According to DFT (r2SCAN), the Ir(111)/W(110)/Ir(111) heterostructure (fcc/bcc/fcc, 7 atomic planes of W) (listed from the bottom up, matched at 15:14:15 surface cells, strained by up to 1.8%, each crystal's close-packed rows turned from the last one's by 11° then 11°, the two leads twinned) (remark: an idealized interface) has a layer spacing where the lower iridium meets the tungsten of 2.29 angstrom and a minimum Ir-W distance between the bottom Ir layer and the W layer of 2.49 angstrom.
According to DFT (r2SCAN), the BCC Mo(110)/BCC Mo(110) contact with a cubic (B1) TiN(001) interlayer 4 atomic layers thick (listed from the bottom up, matched at 7:5:7 surface cells, strained by up to 2.6%, each crystal's close-packed rows turned from the last one's by 9° then 9°) (remark: an idealized interface) has an interlayer spacing between the lower Mo and the TiN of 2.13 angstrom, a minimum Mo–N separation across the lower Mo/TiN interface of 2.12 angstrom and a minimum Mo–Ti separation across the lower Mo/TiN interface of 2.55 angstrom.
According to DFT (r2SCAN), the N-terminated rock-salt TaN(111) / bcc Mo(110) junction (listed from the bottom up, matched at 5:6 surface cells, strained by up to 0.7%, each crystal's close-packed rows turned from the last one's by 19°) (remark: an idealized interface) has an interlayer spacing (between the lower TaN and the upper Mo) of 1.74 Å, a shortest N–Mo distance across the interface between the lower TaN and upper Mo slabs of 2.06 angstrom and a shortest Ta–Mo distance across the interface between the lower TaN and upper Mo slabs of 2.73 angstrom.
According to DFT (r2SCAN), the CsCl-type RuAl(110) / MnP-type NiSi(010) junction (listed from the bottom up, matched at 9:4 surface cells, strained by up to 2%, each crystal's close-packed rows turned from the last one's by 9°) (remark: an idealized interface; a lower structure may exist) has an interlayer spacing (between the lower RuAl and the upper NiSi) of 2.01 Å, a smallest nearest-neighbour Al–Si separation between the lower RuAl and upper NiSi crystals of 2.49 angstrom, a smallest nearest-neighbour Al–Ni separation between the lower RuAl and upper NiSi crystals of 2.39 angstrom, a smallest nearest-neighbour Ru–Si separation between the lower RuAl and upper NiSi crystals of 2.28 angstrom and a smallest nearest-neighbour Ru–Ni separation between the lower RuAl and upper NiSi crystals of 2.64 angstrom.
According to DFT (r2SCAN), the Si-terminated fluorite NiSi2(111) / 7 atomic planes of N-terminated rock-salt TiN(111) / Si-terminated fluorite NiSi2(111) junction (listed from the bottom up, matched at 7:12:7 surface cells, strained by up to 1.9%, each crystal's close-packed rows turned from the last one's by 11° then 11°, the two leads aligned) (remark: an idealized interface) has an interface distance d_int between TiN and the bottom NiSi2 of 1.36 angstrom, a smallest silicon-nitrogen distance between the lower NiSi2 and the TiN of 1.72 angstrom, a smallest silicon-titanium distance between the lower NiSi2 and the TiN of 2.61 angstrom, a smallest nickel-nitrogen distance between the lower NiSi2 and the TiN of 2.15 angstrom and a smallest nickel-titanium distance between the lower NiSi2 and the TiN of 3.41 angstrom.
At the DFT (r2SCAN) level, the fcc Cu(111) / C40 TaSi2(0001) junction (listed from the bottom up, matched at 13:4 surface cells, strained by up to 2.4%, each crystal's close-packed rows turned from the last one's by 14°) (remark: an idealized interface) shows an interface plane spacing, Cu (lower) / TaSi2 (upper) of 2.15 angstrom, a nearest-neighbour Cu–Si distance from the lower Cu to the upper TaSi2 of 2.29 angstrom and a nearest-neighbour Cu–Ta distance from the lower Cu to the upper TaSi2 of 2.49 angstrom.
According to r²SCAN+rVV10, the fcc Ir(111) / one sheet of h-BN / fcc Ir(111) junction (listed from the bottom up, matched at 13:16:13 surface cells, strained by up to 1.2%, each crystal's close-packed rows turned from the last one's by 14° then 14°, the two leads twinned, taking the sheet's zigzag rows) (remark: an idealized interface) has an interlayer spacing (between the lower Ir and the h-BN) of 3.24 Å, a shortest Ir-B distance (between the lower Ir and the h-BN) of 3.33 Å and a shortest Ir-N distance (between the lower Ir and the h-BN) of 2.87 Å.
At the DFT (r2SCAN) level, the fcc Cu(111) / 4 atomic planes of rock-salt TaC(001) / fcc Cu(111) junction (listed from the bottom up, matched at 9:5:9 surface cells, strained by up to 1.3%, each crystal's close-packed rows turned from the last one's by 16° then 16°, the two leads aligned) (remark: an idealized interface) shows an interlayer spacing between the TaC and the upper Cu of 2.35 angstrom, a shortest C-Cu distance across the top TaC/Cu interface of 2.06 angstrom and a shortest Ta-Cu distance across the top TaC/Cu interface of 2.65 angstrom.
At the DFT (r2SCAN) level, the hcp Ru(0001) / 3 atomic planes of Ta-terminated rock-salt TaN(111) / CsCl-type RuAl(110) junction (listed from the bottom up, matched at 21:16:11 surface cells, strained by up to 2.7%, each crystal's close-packed rows turned from the last one's by 11° then 11°) (remark: an idealized interface) shows an interlayer spacing between the lower Ru and the TaN of 2.21 angstrom, a minimum Ru–N separation across the lower Ru/TaN interface of 3.45 angstrom and a minimum Ru–Ta separation across the lower Ru/TaN interface of 2.43 angstrom.
At the DFT (r2SCAN) level, the fcc Cu(001) / Al-terminated CsCl-type RuAl(001) junction (listed from the bottom up, matched at 13:10 surface cells, strained by up to 1.7%, each crystal's close-packed rows turned from the last one's by 15°) (remark: an idealized interface) shows an interface plane spacing, Cu (lower) / RuAl (upper) of 1.85 angstrom, a nearest-neighbour Cu–Al distance from the lower Cu to the upper RuAl of 2.40 angstrom and a nearest-neighbour Cu–Ru distance from the lower Cu to the upper RuAl of 2.98 angstrom.
At the DFT (r2SCAN) level, the fcc Cu(111) / 3 atomic planes of Ta-terminated WC-type TaN(0001) / fcc Cu(111) junction (listed from the bottom up, matched at 4:3:4 surface cells, strained by up to 0.4%, each crystal's close-packed rows turned from the last one's by 30° then 30°, the two leads twinned) (remark: an idealized interface) shows an interlayer spacing between the TaN and the upper Cu of 2.31 angstrom, a shortest N-Cu distance across the top TaN/Cu interface of 3.82 angstrom and a shortest Ta-Cu distance across the top TaN/Cu interface of 2.54 angstrom.
According to DFT (r2SCAN), the bcc Mo(110) / 3 atomic planes of Ta-terminated rock-salt TaN(111) / hcp Ru(0001) junction (listed from the bottom up, matched at 10:9:12 surface cells, strained by up to 2.5%, each crystal's close-packed rows turned from the last one's by 0° then 29°) (remark: an idealized interface) has an interlayer spacing between the TaN and the upper Ru of 2.24 angstrom, a shortest N-Ru distance across the top TaN/Ru interface of 3.61 angstrom and a shortest Ta-Ru distance across the top TaN/Ru interface of 2.45 angstrom.
According to DFT (r2SCAN), the Ti-terminated C49 TiSi2(010) / 4 atomic planes of hcp Ru(0001) / Ti-terminated C49 TiSi2(010) junction (listed from the bottom up, matched at 6:12:6 surface cells, strained by up to 2.4%, each crystal's close-packed rows turned from the last one's by 13° then 13°) (remark: an idealized interface) has an interlayer spacing (between the lower TiSi2 and the Ru) of 2.15 Å, a minimum Si–Ru separation between the underlying TiSi2 and the Ru film of 2.42 angstrom and a minimum Ti–Ru separation between the underlying TiSi2 and the Ru film of 2.42 angstrom.
According to DFT (r2SCAN), the bcc Mo(110) / 3 atomic planes of O-terminated monoclinic MoO2(010) / bcc Mo(110) junction (listed from the bottom up, matched at 12:3:12 surface cells, strained by up to 2.8%, each crystal's close-packed rows turned from the last one's by 12° then 12°) (remark: an idealized interface; a layer is distorted or partly rebuilt; a lower structure may exist) has an interlayer spacing between the lower Mo and the MoO2 of 1.28 angstrom, a minimum Mo–O separation across the lower Mo/MoO2 interface of 2.03 angstrom and a shortest Mo-Mo distance (between the lower Mo and the MoO2) of 2.64 Å.
According to DFT (r2SCAN), the fcc Cu(111)/rocksalt TiN(001)/fcc Cu(111) heterostructure with a TiN thickness of 4 atomic planes (listed from the bottom up, matched at 5:3:5 surface cells, strained by up to 2.3%, each crystal's close-packed rows turned from the last one's by 14° then 14°, the two leads twinned) (remark: an idealized interface) has an interlayer spacing between the lower Cu and the TiN of 2.40 angstrom, a minimum Cu–N separation across the lower Cu/TiN interface of 2.14 angstrom and a minimum Cu–Ti separation across the lower Cu/TiN interface of 2.62 angstrom.
According to DFT (r2SCAN), the hcp Ru(0001) / 2 atomic planes of hcp Ti(0001) / hcp Ru(0001) junction (listed from the bottom up, matched at 16:13:16 surface cells, strained by up to 1.5%, each crystal's close-packed rows turned from the last one's by 14° then 14°) (remark: an idealized interface; a layer is distorted or partly rebuilt) has an interlayer separation d (Ti/upper Ru) of 2.15 angstrom and a min. Ti-Ru bond distance (Ti to top Ru) of 2.31 angstrom.
According to DFT (r2SCAN), the rock-salt TiN(001) / hcp Ru(0001) junction (listed from the bottom up, matched at 11:16 surface cells, strained by up to 1.5%, each crystal's close-packed rows turned from the last one's by 4°) (remark: an idealized interface; a lower structure may exist) has an interlayer spacing (between the lower TiN and the upper Ru) of 2.25 Å, a shortest N–Ru distance across the interface between the lower TiN and upper Ru slabs of 2.17 angstrom and a shortest Ti–Ru distance across the interface between the lower TiN and upper Ru slabs of 2.44 angstrom.
According to DFT (r2SCAN), the bcc Mo(110) / 4 atomic planes of fcc Al(111) / bcc Mo(110) junction (listed from the bottom up, strained by up to 2.8%, close-packed rows parallel) (remark: an idealized interface; a layer is distorted or partly rebuilt) has an interlayer separation d (Al/upper Mo) of 2.14 angstrom and a min. Al-Mo bond distance (Al to top Mo) of 2.63 angstrom.
According to DFT (r2SCAN), the bcc W(110) / 7 atomic planes of bcc Ta(110) / bcc W(110) junction (listed from the bottom up, strained by up to 2.7%, close-packed rows parallel) (remark: an idealized interface) has a layer spacing where the lower tungsten meets the tantalum of 2.28 angstrom and a minimum W-Ta distance between the bottom W layer and the Ta layer of 2.79 angstrom.
According to DFT (r2SCAN), the C54 TiSi2(001) / C11b WSi2(110) junction (listed from the bottom up, strained by up to 2.7%, close-packed rows parallel, with a the shortest axis and c the longest) (remark: an idealized interface) has an interlayer spacing (between the lower TiSi2 and the upper WSi2) of 2.17 Å, a shortest Si-Si distance (between the lower TiSi2 and the upper WSi2) of 2.53 Å, a smallest nearest-neighbour Si–W separation between the lower TiSi2 and upper WSi2 crystals of 2.58 angstrom, a smallest nearest-neighbour Ti–Si separation between the lower TiSi2 and upper WSi2 crystals of 2.54 angstrom and a smallest nearest-neighbour Ti–W separation between the lower TiSi2 and upper WSi2 crystals of 3.15 angstrom.
According to DFT (r2SCAN), the Cu(111)/Ta(110)/Cu(111) heterostructure (fcc/bcc/fcc, 7 atomic planes of Ta) (listed from the bottom up, matched at 14:10:14 surface cells, strained by up to 2.1%, each crystal's close-packed rows turned from the last one's by 9° then 9°, the two leads aligned) (remark: an idealized interface) has a layer spacing where the lower copper meets the tantalum of 2.32 angstrom and a minimum Cu-Ta distance between the bottom Cu layer and the Ta layer of 2.53 angstrom.
According to DFT (r2SCAN), the hcp-Ru(0001)/CsCl-type-ScAl(110) interface (listed from the bottom up, matched at 10:4 surface cells, strained by up to 0.9%, each crystal's close-packed rows turned from the last one's by 6°) (remark: an idealized interface) has an interface plane spacing, Ru (lower) / ScAl (upper) of 2.18 angstrom, a nearest-neighbour Ru–Al distance from the lower Ru to the upper ScAl of 2.51 angstrom and a nearest-neighbour Ru–Sc distance from the lower Ru to the upper ScAl of 2.62 angstrom.
According to DFT (r2SCAN), the MnP-type NiSi(010) / hcp Ti(0001) junction (listed from the bottom up, matched at 1:4 surface cells, strained by up to 2.7%, each crystal's close-packed rows turned from the last one's by 13°) (remark: an idealized interface; a lower structure may exist) has an interlayer spacing (between the lower NiSi and the upper Ti) of 0.31 Å, a shortest Si–Ti distance across the interface between the lower NiSi and upper Ti slabs of 2.55 angstrom and a shortest Ni–Ti distance across the interface between the lower NiSi and upper Ti slabs of 2.50 angstrom.
According to r²SCAN+rVV10, the CsCl-type RuAl(110) / one sheet of h-BN / CsCl-type RuAl(110) junction (listed from the bottom up, matched at 5:12:5 surface cells, strained by up to 1.4%, each crystal's close-packed rows turned from the last one's by 5° then 5°, taking the sheet's zigzag rows) (remark: an idealized interface; a layer is distorted or partly rebuilt) has an interlayer spacing (between the lower RuAl and the h-BN) of 2.72 Å, a shortest Al-B distance (between the lower RuAl and the h-BN) of 2.60 Å, a shortest Al-N distance (between the lower RuAl and the h-BN) of 2.32 Å, a shortest Ru-B distance (between the lower RuAl and the h-BN) of 2.54 Å and a shortest Ru-N distance (between the lower RuAl and the h-BN) of 2.21 Å.